Simulation summary

Calculations on tungsten (Pm-3n) (A15 crystal, stretched in the [110] direction, cell otherwise free to relax) with r2SCAN (remark: past the first instability in r2SCAN) yield a shortest W-W distance (among the unstrained crystal's neighbours, at the highest stress) of 2.45 Å and a longest W-W distance (among the unstrained crystal's neighbours, at the highest stress) of 3.29 Å.